Calculated properties

* RbNa3Ga4Se6 [C2/m]: r2SCAN+rVV10 electron density of states mass 0.24 m_e, effective density of conduction states at 300 K 2.9e+18 per cm³, distance to the next conduction band 1.36 eV, hole mass 0.74 m_e, hole density of states mass 1.5 m_e, effective density of valence states at 300 K 4.5e+19 per cm³
* BaAu3In2 [Cmcm]: DFT-r2SCAN mean Bader basin volume (Ba) 28.5 Å³, mean Bader basin volume (Au) 27.6 Å³, mean Bader basin volume (In) 20.0 Å³
* CrB-type LaGa: DFT-r2SCAN states at the Fermi level per eV per atom of its element (La 5d) 0.83, states at the Fermi level per eV per atom of its element (La 4f) 0.054, states at the Fermi level per eV per atom of its element (Ga 4s) 0.018, states at the Fermi level per eV per atom of its element (Ga 4p) 0.31
* La3Mn2Si2N3 [I4/mmm]: DFT-r2SCAN mean Bader charge (La) 1.76 e, mean Bader charge (Mn) 0.22 e, mean Bader charge (Si) 0.11 e, mean Bader charge (N) -1.98 e
* K2MgO2 [Ibam]: DFT-r2SCAN electrons per atom (filled shells, K 3p) 6.0, band centre from the valence band top (filled shells, K 3p) -13.04 eV, electrons per atom (filled shells, O 2p) 5.5, band centre from the valence band top (filled shells, O 2p) -0.99 eV
* Cs3ThF7 [Cm]: DFT-r2SCAN distance to the next valence band 0.00 eV
* Sc3Ir2 [P-3m1]: DFT-r2SCAN mean interband ε2 from 800 to 2500 nm 22
* K3NpO4(O2) [P21/c]: r2SCAN shifted to the HSE06 gap refractive index at long wavelengths 1.85, electronic permittivity 3.41, refractive index at 589 nm 1.94, birefringence at long wavelengths 0.016, birefringence at 589 nm 0.146, onset of direct absorption at 1 per μm 2.58 eV